Calculations on a C₃≡Si• defect near the nitrided SiO2/4H-SiC interface on the (0001) and (000-1) faces (0.7 Å into the 4H-SiC from interface 1, the Si face, (0001), of 4H-SiC against nitrided SiO2, total charge 0, reaction: Si• + H2O → Si-OH + H) with LC-ωPBE (remark: one path at one site in one model; the bonds that change differ from those named; not checked against measurements) yield a forward energy barrier of 1.06 eV, a barrier height for the reverse reaction of 1.22 eV and an energy change of the reaction (products minus reactants) of -0.16 eV.
With ωB97M-V/SMD//B3LYP-D4 with no outer waters, we obtain for the aqueous species C4H7NO4 (singlet, protonated at amine N and carboxyl O; ligand, in any protonation state: iminodiacetate) a most negative donor-atom IAO charge of -0.74 e and a partial charge on the most positive H atom from intrinsic atomic orbital analysis of 0.438 e.
With DD-RSH-CAM, we obtain for Pt on the Mo site in 2H-molybdenum disulfide a closest platinum–sulfur distance, charge state -2 of 2.30 angstrom and an off-center displacement of Pt (charge state -2) of 0.65 angstrom.
Calculations on orthorhombic ReAl6 (Cmcm, No. 63) with DFT (PBEsol) (remark: not checked against measurements) yield a combined area of the spin-up and spin-down Fermi surfaces of 10.6 Å⁻², an average carrier speed at the Fermi level of 5.68 ×10⁵ m/s and a Fermi-level DOS per atom of 0.212 states/(eV atom).
Calculations on an unsupported (111) nanosheet comprising 8 cationic layers of orthorhombic Pca21-Hf0.5Zr0.5O2 (polar axis: c, ordering: alternate Hf and Zr planes, adsorbates per 45 Å²: 1 OH⁻ on positive face, 1 H⁺ on negative face) with LDA on r²SCAN+rVV10 geometries (remark: not checked against measurements) yield a surface energy per unit area (mean of both faces, relative to the crystal and free H2O at 0 K) of 1.14 J/m², an E − E_ref (ref.: bulk monoclinic P21/c with isolated H2O at 0 K) of 244.2 meV per cation, a bulk energy difference ΔE, parent phase minus monoclinic (P21/c) phase of 43.3 meV per cation and an adsorption energy ΔE_ads of H2O on the bare slab, normalized per pair of surface charges added (negative if stabilizing) of -3.112 eV.
With LAK on r²SCAN geometries, we obtain for crystalline Si3Ge (P-4m2) with 7.5×10²⁰ cm⁻³ of In impurities at 2.08% Si-site occupancy (ordered alloy, periodic array of neutral dopants, site beside 2 Si and 2 Ge, at the undoped r2SCAN lattice, site symmetry mm2, no spin-orbit coupling) (remark: not checked against measurements; another form is close in energy, and other methods may prefer it) an εv − εF for the undoped host with a jellium background at matched hole concentration of 0.278 eV.
With rev-vdW-DF2, we obtain for the reaction SiCH3* + H* → CH4* + Si* on Si-terminated tetragonal MoSi2(112) (remark: the surface itself rearranges) a stretched C-Si bond length in the TS geometry (bond breaking) of 2.32 angstrom, a forming C-H bond distance at the TS of 1.40 angstrom, a TS imaginary mode frequency with a frozen slab (absolute value) of 1376 1/cm, a Bader charge on the adsorbate in the transition state (net) of -0.08 e and a ZPE(TS) − ZPE(reactant state) of -0.09 eV.
Calculations on interstitial B in CoSi2 (Fm-3m) with RPBE + defect scattering theory (remark: not checked against measurements) yield a residual resistivity per atomic percent in the dilute limit of 8.43 μΩ cm per at.%.
Calculations on the gas-phase dissociation AlCl3(PH3)⁺ (in loosely held pieces) → AlCl3 + PH3⁺ with ωB97M-V//ωB97X-D3(BJ) (remark: not checked against measurements; DFT may falsely share the charge between the ion's pieces) yield a dissociation energy at 0 K of 0.66 eV.
With DLPNO-CCSD(T)/CBS//B3LYP-D4 plus ωB97M-V/SMD solvation, we obtain for the solution-phase reaction HF + SiF3(NH2) → SiF4 + NH3 (solvent: water) (1 M undissociated species in pure water, implicit solvent only) (remark: checked against only a few measurements; the continuum hydrates HF too weakly) a reaction free energy at 25 °C of -47.5 kJ mol⁻¹.
With binary-encounter-Bethe (BEB) theory on Hartree-Fock orbitals with an ωB97M-V threshold, we obtain for gaseous SiH2Me2 (name: dimethylsilane) (remark: not checked against measurements) a peak total electron-impact ionisation cross-section of 9.81 Å² and an energy of the electron-impact ionisation cross-section maximum of 69 eV.
With r²SCAN ΔSCF, we obtain for Sn on the Si site next to N on the O site in quartz (silica) (P3_221, No. 154) (charge -1, atom: N with 1 Si at 1.64 Å and 1 Sn at 1.90 Å, part of the defect) (remark: such values missed their lab check) a N 1s XPS chemical shift vs. N on the O site (q = -1) of 0.57 eV, a N 1s initial-state CLS vs. N_O (q = -1) of 1.08 eV and a core-hole screening contribution to the N 1s binding-energy shift with respect to substitutional N_O with charge -1 of -0.51 eV.
Calculations on Co(CH2CHCH2)(CO)3 + N2H4 → Co(NH2NH)(CO)3 + CH3CHCH2 (gas-phase protonolysis) with transition-state theory with Eckart tunneling on PW6B95-D3(BJ)//ωB97X-D3(BJ) (remark: the same calculation in ωB97M-V missed its lab check on rates) yield a log₁₀[k∞(100 °C)/(cm³ molec⁻¹ s⁻¹)] of -27.9, a log₁₀[k∞(200 °C)/(cm³ molec⁻¹ s⁻¹)] of -25.1, a log₁₀[k∞(300 °C)/(cm³ molec⁻¹ s⁻¹)] of -23.2 and a log₁₀[k∞(400 °C)/(cm³ molec⁻¹ s⁻¹)] of -21.9.
Calculations on the Si–vacancy pair in hexagonal close-packed ruthenium (in the lowest-energy configuration along its migration path) with DFT (PBEsol) (remark: a rival form or path lies close; this method missed its lab check) yield a relaxation volume ΔV_rel of -4.9 Å^3.
With RPBE, we obtain for LuGe2 (Cmcm) a cell length a of 4.0576 angstrom, a b lattice parameter of 15.785 angstrom and a unit-cell edge length c of 3.9185 angstrom.
With PBEsol on rescaled r²SCAN geometries, we obtain for an unsupported (111) film with a thickness of 0.62 nm, made of cubic copper (Fm-3m, No. 225) (3 layers of atoms, upper face decorated with ordered chlorine adatoms (9 nm⁻²), J ∥ [10-1], T = 300 K) (remark: not checked against measurements; the adsorbed atoms are so close that they probably repel and overlap) a ballistic conductance divided by width (Gb/W) of 7.05 G₀/nm, a ballistic conductance per unit area of 0.885 ×10¹⁵ S/m², an area-normalized ballistic conductance relative to bulk of 0.748, a σ/σ_bulk (same constant τ) of 0.529 and a ballistic conductance normalised by that of the bare film for the same transport direction of 0.671.